Simulation summary

- diamond cubic elemental silicon [#227], Mg_i defect, charge +1, Td symmetry: RPBE at r2SCAN's lattice (remark: may depend on the cell's size and k-points) mean separation of the defect's magnesium atom from 4 neighbouring silicon atoms 2.512 Å